{"compound": "Ga2ZnCo4Fe4Ti", "space_group": "I-4m2, tetragonal", "system": "(001) face", "method": "r2SCAN", "γ_surf [J m-2]": 2.0}
{"compound": "IrBa3", "space_group": "Cmcm, orthorhombic", "system": "(010) face", "method": "r²SCAN+rVV10", "γ_surf [J m-2]": 0.4}
{"compound": "Au6Cs2Br", "space_group": "P-3, trigonal", "system": "(11-26) face", "method": "r²SCAN+rVV10", "γ_surf [J m-2]": 0.6}
{"compound": "In2GeSe", "space_group": "I-42d, tetragonal", "system": "(110) face", "method": "r²SCAN+rVV10", "γ_surf [J m-2]": 0.6}
{"compound": "Zn2CoTa", "space_group": "Fm-3m, cubic", "system": "(100) face", "method": "r2SCAN", "γ_surf [J m-2]": 0.9}
{"compound": "In2TiSe5", "space_group": "P-1", "system": "(011) surface", "method": "r²SCAN+rVV10", "remark": "perhaps lowered by a distortion", "γ_surf [J m-2]": 0.4}
{"compound": "Ta2YO5N", "space_group": "Pc, monoclinic", "system": "(001) face", "method": "r2SCAN", "γ_surf [J m-2]": 1.6}
{"compound": "TaLuPbCaO6", "space_group": "P2_1, monoclinic", "system": "(100) face", "method": "r2SCAN", "γ_surf [J m-2]": 1.1}
{"compound": "SnHgBa", "space_group": "P6_3/mmc, hexagonal", "system": "(10-12) face", "method": "r2SCAN", "γ_surf [J m-2]": 0.6}
{"compound": "MoScC2", "space_group": "P6_3/mmc, hexagonal", "system": "(10-10) face", "method": "r2SCAN", "γ_surf [J m-2]": 1.9}
{"compound": "nitryl fluoride (NO2F)", "space_group": "Cmc2_1, orthorhombic", "system": "(010) face", "method": "r²SCAN+rVV10", "γ_surf [J m-2]": 0.1}
{"compound": "Ti2BiAgO6", "space_group": "R3, rhombohedral", "system": "(01-12) face", "method": "r2SCAN", "γ_surf [J m-2]": 0.9}
{"compound": "PtPdOs2Zr2Hf2Sb4", "space_group": "C2, monoclinic", "system": "(22-1) face", "method": "r2SCAN", "remark": "may be polar", "γ_surf [J m-2]": 1.7}
{"compound": "PbPt2Te3", "space_group": "P-3m1", "system": "(0001) surface", "method": "r²SCAN+rVV10", "γ_surf [J m-2]": 0.4}
{"compound": "Be3YO3F3", "space_group": "R3, rhombohedral", "system": "(11-23) face", "method": "r2SCAN", "γ_surf [J m-2]": 0.9}
{"compound": "WTa2MgDy2N6", "space_group": "Cmcm, orthorhombic", "system": "(001) face", "method": "r2SCAN", "γ_surf [J m-2]": 2.1}